First-principles data

intermetallic CoNi5Zn4 (space group #123) by DFT (r2SCAN) → mean Co Bader volume 10.7 Å3, mean Ni Bader volume 11.8 Å3, mean Zn Bader volume 11.1 Å3
C9H13N5O5 (space group #4) by r²SCAN+rVV10 → mean C Bader volume 6.9 Å3, mean H Bader volume 4.6 Å3, mean O Bader volume 16.4 Å3, mean N Bader volume 13.6 Å3